Computed values

According to r2SCAN with spin–orbit coupling, holes in InS (space group R3m) has a max. power factor/τ (T = 300 K) of 6.6 ×10¹⁰ W/(m K² s), a max. power factor/τ (T = 600 K) of 16 ×10¹⁰ W/(m K² s) and a max. power factor/τ (T = 900 K) of 26 ×10¹⁰ W/(m K² s). According to r2SCAN with spin–orbit coupling, hole carriers in barium orthothiophosphate (Ba$_3$P$_2$S$_8$) (space group P$\bar{3}$m1) has a (S²σ/τ)_max at T = 300 K subject to abs(S) ≥ 100 μV/K of 5.8 ×10¹⁰ W/(m K² s). According to r2SCAN with spin–orbit coupling, hole carriers in Ge$_7$Si$_{25}$ (space group P1) (remark: The undoped crystal's own electrons and holes change the coefficient by 10 μV/K or more up to 10¹⁹ per cm³ at 900 K, and the second set's often at heavier doping and lower temperature too. Those values hang on the gap, and on giving electrons and holes the same relaxation time. r2SCAN usually makes a gap too narrow. HSE06 gives these bands a gap of 1.04 eV) has a max. power factor/τ (T = 300 K) of 13 ×10¹⁰ W/(m K² s), a max. power factor/τ (T = 600 K) of 37 ×10¹⁰ W/(m K² s) and a max. power factor/τ (T = 900 K) of 62 ×10¹⁰ W/(m K² s). According to r2SCAN with spin–orbit coupling, hole carriers in B$_2$BiO$_6$Sc (space group R$\bar{3}$) has a max. power factor/τ (T = 300 K) of 28 ×10¹⁰ W/(m K² s), a max. power factor/τ (T = 600 K) of 45 ×10¹⁰ W/(m K² s) and a max. power factor/τ (T = 900 K) of 50 ×10¹⁰ W/(m K² s). At the r2SCAN with spin–orbit coupling level, CB electrons in yttrium molybdate (Y$_2$Mo$_3$O$_{12}$) (space group Pba2) shows a max. power factor/τ (T = 300 K) of 4.6 ×10¹⁰ W/(m K² s), a max. power factor/τ (T = 600 K) of 6.5 ×10¹⁰ W/(m K² s) and a max. power factor/τ (T = 900 K) of 6.6 ×10¹⁰ W/(m K² s). At the HSE06 with spin–orbit coupling level, holes in Zn3BeO4 (space group Pmn21) shows a max. power factor/τ (T = 300 K) of 12 ×10¹⁰ W/(m K² s), a max. power factor/τ (T = 600 K) of 34 ×10¹⁰ W/(m K² s) and a max. power factor/τ (T = 900 K) of 51 ×10¹⁰ W/(m K² s). At the r2SCAN with spin–orbit coupling level, holes in ZnInGaTe2Se2 (space group P1) shows a (S²σ/τ)_max at T = 300 K subject to abs(S) ≥ 100 μV/K of 6.9 ×10¹⁰ W/(m K² s). At the HSE06 with spin–orbit coupling level, CB electrons in 1T-titanium diselenide shows a max. power factor/τ (T = 300 K) of 12 ×10¹⁰ W/(m K² s), a max. power factor/τ (T = 600 K) of 36 ×10¹⁰ W/(m K² s) and a max. power factor/τ (T = 900 K) of 51 ×10¹⁰ W/(m K² s). At the HSE06 with spin–orbit coupling level, electrons in Cu2MgSiSe4 (space group Pmn21) shows a (S²σ/τ)_max at T = 300 K subject to abs(S) ≥ 100 μV/K of 1.7 ×10¹⁰ W/(m K² s) and a (S²σ/τ)_max at T = 600 K subject to abs(S) ≥ 100 μV/K of 5.3 ×10¹⁰ W/(m K² s). According to HSE06 with spin–orbit coupling, hole carriers in langasite (La$_3$Ga$_5$SiO$_{14}$) (space group P3) (remark: The holes are so heavy that they may hop rather than move in bands, which the calculation assumes) has a max. power factor/τ (T = 300 K) of 11 ×10¹⁰ W/(m K² s), a max. power factor/τ (T = 600 K) of 13 ×10¹⁰ W/(m K² s) and a max. power factor/τ (T = 900 K) of 12 ×10¹⁰ W/(m K² s). At the r2SCAN with spin–orbit coupling level, electrons in SrMgBiF (space group P4/nmm) (remark: The undoped crystal's own electrons and holes change the coefficient by 10 μV/K or more up to 10¹⁸ per cm³ at 900 K, and the second set's often at heavier doping and lower temperature too. Those values hang on the gap, and on giving electrons and holes the same relaxation time. r2SCAN usually makes a gap too narrow. HSE06 gives these bands a gap of 0.78 eV) shows a max. power factor/τ (T = 300 K) of 7.1 ×10¹⁰ W/(m K² s), a max. power factor/τ (T = 600 K) of 22 ×10¹⁰ W/(m K² s) and a max. power factor/τ (T = 900 K) of 42 ×10¹⁰ W/(m K² s). According to HSE06 with spin–orbit coupling, holes in LiBa2Si3 (space group Fddd) has a max. power factor/τ (T = 300 K) of 9.0 ×10¹⁰ W/(m K² s), a max. power factor/τ (T = 600 K) of 16 ×10¹⁰ W/(m K² s) and a max. power factor/τ (T = 900 K) of 16 ×10¹⁰ W/(m K² s).